First-principles data

Task: estimate the DFT-LDA result for ordered RuAl0.5Ga0.5 (P4/mmm, no. 123).
Answer: average volume per atom 13 Å^3/atom

Q: What does PET-MAD-S 1.6+D3(BJ) (machine-learned potential) give for RbRhS2 (R3m, no. 160)?
A: The average volume per atom is 21 Å^3/atom.